DFT results

metal-ferroelectric-metal stack of (001)-oriented P4mm PbZr<sub>0.5</sub>Ti<sub>0.5</sub>O<sub>3</sub> and Cr(001) electrodes at zero bias, 17 cation planes thick, ending in (Zr,Ti)O2, ordered alloy, bcc Cr strained to fit the film, abrupt single-domain model, at the interface that the polarization points away from by r2SCAN+rVV10 (remark: not checked against measurements) => N<sub>contacts</sub>/A for O(film)–Cr(electrode) 12.6 per nm², closest O(film)···Cr(electrode) contact 1.88 angstrom, mean contact distance between the film's oxygen and the electrode's chromium atoms 1.88 angstrom, N<sub>contacts</sub>/A for Ti(film)–Cr(electrode) 12.6 per nm², closest Ti(film)···Cr(electrode) contact 2.92 angstrom, mean contact distance between the film's titanium and the electrode's chromium atoms 2.92 angstrom